DFT results

We ran r2SCAN+rVV10 on C20H20Cl4CuN14 in P-1, no. 2 and found that its Bader volume averaged over Cu sites is 10.8 Å³, its Bader volume averaged over C sites is 9.1 Å³, its Bader volume averaged over N sites is 14.6 Å³, its Bader volume averaged over H sites is 5.8 Å³ and its Bader volume averaged over Cl sites is 31.2 Å³.